Compound  Case  Theory  Remark  Result
hydroxylated monoclinic HfO2(-111), with 2.3 terminal OH and 2.3 bridging OH per nm²  Cl atom (in Cl3Si; bonded to Si) of reacted SiCl4 (split into Cl3Si (on Hf and O) and Cl (on Hf)), coverage 0.76 per nm²  r2SCAN ΔSCF on r2SCAN+rVV10 geometries  not checked against measurements; other products may be lower  ΔBE(Cl 2p3/2) vs. Cl bonded to Si in SiCl4(g) -2.70 eV; ΔBE_initial(Cl 2p3/2) vs. Cl bonded to Si in SiCl4(g) -1.57 eV; final-state term of ΔBE(Cl 2p3/2) vs. gas-phase SiCl4 (reference Cl bonded to Si) -1.13 eV
0.25 ML O(hcp)/Ru(0001)-(2×2)  Cl atom (bonded to Zr) of intact adsorbed ZrCl4, surface concentration Γ = 0.99 nm⁻²  RPBE ΔSCF on r2SCAN+rVV10 geometries  not checked against measurements  Cl 2p3/2 binding energy shift relative to Cl bonded to Zr in gas-phase ZrCl4 (work function of the adsorbate-free surface added) -2.40 eV
amorphous SiO2 with 4.1 OH per nm²  Cl atom (bonded to Al; accepting an H bond from O; one of 2 alike) of intact adsorbed AlMeCl2, coverage 0.69 per nm²  r2SCAN ΔSCF on r2SCAN+rVV10 geometries  not checked against measurements; one small patch, and a learned potential made the glass; the surface is metastable, as it has a lower form  core-level Cl 2p3/2 binding-energy shift (relative to Cl bonded to Al in gaseous AlMeCl2) -1.07 eV; initial-state part of the Cl 2p3/2 shift (relative to Cl bonded to Al in gaseous AlMeCl2) -0.45 eV; final-state (screening) part of the Cl 2p3/2 shift (relative to Cl bonded to Al in gaseous AlMeCl2) -0.62 eV
bare amorphous InGaZnO4 substrate  Cl atom (in ClMoO2; bonded to Mo) of reacted MoO2Cl2 (split into ClMoO2 (on Ga and O) and Cl (on Zn)), surface concentration Γ = 0.86 nm⁻²  PBEsol ΔSCF on r2SCAN+rVV10 geometries  not checked against measurements; one small patch, and a learned potential made the glass; other products may be lower  ΔBE(Cl 2p3/2) vs. Cl bonded to Mo in MoO2Cl2(g) -0.66 eV
clean Si(100)-p(2×2) with buckled dimers  Cl atom (in Cl2OW; bonded to W; one of 2 alike) of reacted WOCl4 (split into Cl2OW (on Si) and 2 × Cl (on Si)), surface concentration Γ = 0.85 nm⁻²  HSE06 ΔSCF on r2SCAN+rVV10 geometries  not checked against measurements; other products may be lower; less sure, as electrons probably drifted into a level that the hole pulls down  ΔBE(Cl 2p3/2) vs. Cl bonded to W in WOCl4(g) -1.71 eV
bare Mo(110)  Cl atom (bonded to 3 Mo of the surface; one of 3 alike) of reacted SiCl4 (split into ClSi (on Mo) and 3 × Cl (on Mo)), coverage 0.89 per nm²  RPBE ΔSCF on r2SCAN+rVV10 geometries  not checked against measurements; other products may be lower  Cl 2p3/2 binding energy shift relative to Cl bonded to Si in gas-phase SiCl4 (work function of the adsorbate-free surface added) -2.84 eV
hydroxylated α-Al2O3(0001) termination with 15.3 μ-OH/nm²  Cl atom (in Cl3HMoO; bonded to Mo; one of 3 alike) of the adsorbed product of the step O-MoCl4* + H2O → O-MoCl3(OH)* + HCl (earlier: MoCl5 binds at O-H and loses Cl as HCl), surface concentration Γ = 0.73 nm⁻²  PBEsol ΔSCF on r2SCAN+rVV10 geometries  not checked against measurements; the product may have lower forms  ΔBE(Cl 2p3/2) vs. Cl bonded to H in HCl(g) -4.58 eV
β-Si3N4 (0001) with surface densities of 6.0 nm⁻² for NH2 and 6.0 nm⁻² for NH  Cl atom (bonded to Ta; accepting an H bond from N; one of 4 alike) of intact adsorbed TaCl5, surface concentration Γ = 0.67 nm⁻²  HSE06 ΔSCF on r2SCAN+rVV10 geometries  not checked against measurements; a bond of the surface opens  Cl 2p3/2 XPS chemical shift with respect to the Cl atom of gas-phase TaCl5 that is bound to Ta and lies 2.27 Å from its non-hydrogen neighbour -4.27 eV
clean NiSi(010) (Pnma setting, b the shortest axis)  Cl atom (in Cl4Mo; bonded to Mo, and to Ni of the surface) of reacted MoCl5 (split into Cl4Mo (on Ni and Si) and Cl (on Si)), surface concentration Γ = 0.89 nm⁻²  PBEsol ΔSCF on r2SCAN+rVV10 geometries  not checked against measurements; the thin slab distorts; the surface is metastable, as it has a lower form; other products may be lower  Cl 2p3/2 binding energy shift relative to Cl bonded to H in gas-phase HCl (work function of the adsorbate-free surface added) -4.23 eV
0.25 ML O(fcc)/Ir(111)-(2×2)  Cl atom (bonded to Ir of the surface) of reacted PCl3 (split into Cl2P (on Ir and O) and Cl (on Ir)), surface concentration Γ = 0.98 nm⁻²  RPBE ΔSCF on r2SCAN+rVV10 geometries  not checked against measurements; other products may be lower  Cl 2p3/2 binding energy shift relative to Cl bonded to P in gas-phase PCl3 (work function of the adsorbate-free surface added) -3.81 eV